{"compound": "single cobalt adatom on a bare AlN(10-10) surface", "method": "transition-state theory on rev-vdW-DF2 with r²SCAN+rVV10's prefactor", "remark": "the same calculation in r2SCAN+rVV10 missed its lab check on barriers; assumes that the spin changes freely along the path; functionals disagree on its spin", "site-to-site jump frequency per path along the easiest direction at 25 °C [s⁻¹]": 38000, "site-to-site jump frequency per path along the easiest direction at 100 °C [s⁻¹]": 1.4e+06, "site-to-site jump frequency per path along the easiest direction at 250 °C [s⁻¹]": 8.8e+07, "site-to-site jump frequency per path along the easiest direction at 400 °C [s⁻¹]": 8.7e+08}
{"compound": "Me-amd-covered Al/Co-terminated CoAl(110)", "system": "1.6 nm² cell, Me-amd: N,N'-dimethylacetamidinate", "method": "rev-vdW-DF2", "remark": "not checked against measurements", "mean energy of formation per adspecies at a surface density of 0.6 nm⁻², relative to CH4(g), NH3(g) and H2(g) [eV]": 2.79, "mean energy of formation per adspecies at a surface density of 1.9 nm⁻², relative to CH4(g), NH3(g) and H2(g) [eV]": 2.83, "mean energy of formation per adspecies at a surface density of 2.5 nm⁻², relative to CH4(g), NH3(g) and H2(g) [eV]": 2.88, "mean energy of formation per adspecies at a surface density of 3.1 nm⁻², relative to CH4(g), NH3(g) and H2(g) [eV]": 3.02, "mean energy of formation per adspecies at a surface density of 3.8 nm⁻², relative to CH4(g), NH3(g) and H2(g) [eV]": 3.32}